Computed values

Formula	Space group	System	Theory	Remark	Result	lab value
Ca2N2Cl	C2/c	-	PBEsol	-	volume 16.4 Å³ per atom	-
barium selenate (BaSeO4)	I4_1/amd	using the SrSeO4 cell parameters	GW (G0W0 from HSE06)	-	calculated band gap 8.05 eV	-
InS4Sb	P2/m	-1.5% strain applied along the [010] axis	HSE06+D3	-	longest distance from In to its first shell of neighbours 2.650 Å; mean transverse strain 0.372 %	-
NbZn3Zr4	P4/mmm	-	PBEsol	-	bulk modulus 117 GPa	-
AlAs2In3Sb2	C2	pressure: 1.5 GPa	SevenNet-l3i5 (machine-learned potential)	-	lowest optical phonon at the zone centre (negative if imaginary) 44.69 cm⁻¹	-
HfSn3S3Se5	P3m1	-	HSE06+D3(BJ)	-	energy of formation -0.79 eV per atom	-
Pt2CuIn	Pmmm	-	LAK	-	calculated band gap 0.00 eV	-
Ag3Ga	Pm-3m	-	r2SCAN	-	density of states within about 0.2 eV of the Fermi level 0.310 states/eV per atom; mean Fermi velocity 11.59 10⁵ m/s; shear modulus (Hill average) 22.50 GPa; Young's modulus (Hill average) 62.67 GPa; elastic constant C11 109.7 GPa; elastic constant C12 91.57 GPa	-
CaNi2Y	P4/mmm	-	HSE06	-	lowest optical phonon at the zone centre (negative if imaginary) 82.94 cm⁻¹	-
CuAl2-type iron digermanide	-	-0.8% strain applied along the [001] axis	r2SCAN	-	lattice constant a 5.934 Å; lattice constant c 4.869 Å; density 7.789 g/cm³; mean distance to the nearest neighbour 2.515 Å; shortest distance from Fe to its first shell of neighbours 2.435 Å; longest distance from Fe to its first shell of neighbours 2.554 Å	unstrained FeGe2 (CuAl2 type, I4/mcm): a = 5.899 Å; unstrained FeGe2 (tetragonal, I4/mcm): density 7.7 g/cm³
CaRhO6Br	P312	-	r2SCAN	doubtful	mean electron mass 1.76 electron masses	-
Ge2NY4	I4/mmm	-	HSE06	-	density of states within about 0.2 eV of the Fermi level 0.630 states/eV per atom	-
S3Se3Sn2Zr	P3m1	pressure: 2 GPa	optB88-vdW	-	volume 24.0 Å³ per atom	-
Mg3Sc2	R-3m	-	SevenNet-l3i5 (machine-learned potential)	-	elastic constant C44 17.44 GPa; Poisson's ratio (Hill average) 0.326; longitudinal speed of sound in a polycrystal 5.321 km/s; transverse speed of sound in a polycrystal 2.704 km/s; elastic Debye temperature 313.6 K	-
S5SeSn2V	P3m1	using the ZrSn2S5Se cell parameters	HISS	-	net moment 0.11 μB per atom	-
Al4HfV2	I4/mmm	-	rSCAN	doubtful: it includes the strain energy of another functional's geometry	energy of formation -0.39 eV per atom	-
Zn2SeTe	I-42d	-	PBEsol	-	hole mass (harmonic mean over directions) 0.221 m_e; shear modulus (Hill average) 26.30 GPa; Young's modulus (Hill average) 68.38 GPa; elastic constant C11 79.33 GPa; elastic constant C12 45.68 GPa	-
zirconium tetrachloride (ZrCl4)	I-42m	-	r2SCAN+D3(BJ)	-	lowest optical phonon at the zone centre (negative if imaginary) 64.73 cm⁻¹	-
As2CsCu3K2	R-3m	pressure: 8 GPa	r2SCAN+SOC	-	volume 21.5 Å³ per atom	-
SiTi3Zn2	P4/mmm	-	PBEsol	-	density of states within about 0.2 eV of the Fermi level 0.905 states/eV per atom; shear modulus (Hill average) 49.14 GPa; Young's modulus (Hill average) 130.8 GPa; elastic constant C11 166.6 GPa; elastic constant C12 108.2 GPa; elastic constant C13 108.0 GPa	-
OSc3Sn	Pm-3m	-	RPA@r2SCAN	-	energy of formation -1.57 eV per atom	-
α-carbon monoxide	-	pressure: 1 GPa	RS-DDH	-	calculated smallest direct gap 11.31 eV	-
HfIn5	Cmmm	-	vdW-DF3-opt2	-	volume 23.8 Å³ per atom	-
CsI5MgRb2	Immm	-	AM05	-	calculated band gap 3.02 eV	-